- rhombohedral InBNSb (11-20) surface (space group R3m), t<sub>film</sub> = 7.2 Å: LDA average DOS within approximately ±0.2 eV of the Fermi level 0.213 states/eV per atom
- orthorhombic CoNiGe<sub>2</sub> (010) surface (space group Pmc2<sub>1</sub>), t<sub>film</sub> = 6.0 Å: PBE average DOS within approximately ±0.2 eV of the Fermi level 0.475 states/eV per atom
- L10 NiFe (110) surface (space group P4/mmm), t<sub>film</sub> = 5.3 Å: PBEsol average DOS within approximately ±0.2 eV of the Fermi level 1.015 states/eV per atom, largest local magnetic moment (spin contribution) 2.974 μB
- nickel monosilicide (NiSi), (001) slab, thickness ~8 Å, Ge replacing the outermost Si atoms: r2SCAN average DOS within approximately ±0.2 eV of the Fermi level 0.364 states/eV per atom
- hcp yttrium (11-20) surface, t<sub>film</sub> = 9.0 Å: PBEsol average DOS within approximately ±0.2 eV of the Fermi level 1.973 states/eV per atom
- hexagonal Re<sub>3</sub>Co (10-10) surface (space group P6<sub>3</sub>/mmc), t<sub>film</sub> = 13.8 Å: PBEsol average DOS within approximately ±0.2 eV of the Fermi level 0.906 states/eV per atom
- alpha-ThSi2-type lanthanum disilicide: PBE average DOS within approximately ±0.2 eV of the Fermi level 0.471 states/eV per atom
- orthorhombic TaW<sub>2</sub> (001) surface (space group Fmmm), t<sub>film</sub> = 20.4 Å: PBEsol average DOS within approximately ±0.2 eV of the Fermi level 0.561 states/eV per atom
- PtNiSi (space group P3m1), (11-20) surface, 7.8 Å film: PW91 average DOS within approximately ±0.2 eV of the Fermi level 0.564 states/eV per atom
- rock salt zirconium carbide (001) surface (space group Fm-3m), t<sub>film</sub> = 7.1 Å: PBE average DOS within approximately ±0.2 eV of the Fermi level 0.188 states/eV per atom
- TaNbN (space group P4/nmm), (100) surface, 4.7 Å film: PBEsol average DOS within approximately ±0.2 eV of the Fermi level 0.793 states/eV per atom
- orthorhombic FeNiB<sub>2</sub> (010) surface (space group Pmc2<sub>1</sub>), t<sub>film</sub> = 11.7 Å: PBEsol (remark: doubtful) average DOS within approximately ±0.2 eV of the Fermi level 0.648 states/eV per atom
- CaF2-type cobalt disilicide: PBE average DOS within approximately ±0.2 eV of the Fermi level 0.344 states/eV per atom, average Fermi velocity 7.417 10⁵ m/s
- cubic Ru<sub>3</sub>Pt (space group Pm-3m): PBE average DOS within approximately ±0.2 eV of the Fermi level 0.990 states/eV per atom, average Fermi velocity 6.143 10⁵ m/s
- Na3N (space group P6/mmm), (11-20) surface, 4.4 Å film: RPBE+D3 average DOS within approximately ±0.2 eV of the Fermi level 0.345 states/eV per atom
- TiTaSi4 (space group Amm2), (010) surface, 7.1 Å film: PBE average DOS within approximately ±0.2 eV of the Fermi level 0.447 states/eV per atom
- titanium monosilicide (TiSi), (110) slab, ≈7-Å-thick layer: PW91 average DOS within approximately ±0.2 eV of the Fermi level 0.922 states/eV per atom
- monoclinic CrPAs (100) surface (space group C2/m), t<sub>film</sub> = 10.9 Å: PBE (remark: doubtful) average DOS within approximately ±0.2 eV of the Fermi level 0.537 states/eV per atom
- hexagonal tantalum phosphide (TaP) (space group P-6m2), (11-20) surface plane, t<sub>film</sub> = 11.6 Å: PBE average DOS within approximately ±0.2 eV of the Fermi level 0.465 states/eV per atom
- cubic ordered Ta<sub>0.25</sub>Nb<sub>0.75</sub> (110) surface (space group Fm-3m), t<sub>film</sub> = 4.7 Å: r2SCAN average DOS within approximately ±0.2 eV of the Fermi level 1.338 states/eV per atom
- orthorhombic PdNiGe<sub>2</sub> (010) surface (space group Pmc2<sub>1</sub>), t<sub>film</sub> = 5.9 Å: PBE average DOS within approximately ±0.2 eV of the Fermi level 0.542 states/eV per atom
- In2AlP2Sb (space group P-3m1), (11-20) surface, 7.6 Å film: PBEsol (remark: doubtful) average DOS within approximately ±0.2 eV of the Fermi level 0.233 states/eV per atom
- body-centered cubic molybdenum (110) surface, t<sub>film</sub> = 8.9 Å: r2SCAN average DOS within approximately ±0.2 eV of the Fermi level 0.865 states/eV per atom
- Pt2GeSi, (001) film, about 7 Å thick (on the ordered crystal's own axes): PBEsol average DOS within approximately ±0.2 eV of the Fermi level 0.360 states/eV per atom